r²SCAN on r²SCAN+rVV10 geometries predicts that a free-standing (01-12) film of 8 cation layers cut from α (corundum, R-3c) Ga2O3 (indexed on a 5.0 × 5.0 × 13.4 Å cell, with 1 H2O taken up on each face per 27 Å² cell) (remark: not checked against measurements) has an energy relative to the bulk β (C2/m) phase and free H2O at 0 K of 167.5 meV per cation and an energy of the crystal that it was cut from relative to the bulk β (C2/m) phase of 28.6 meV per cation.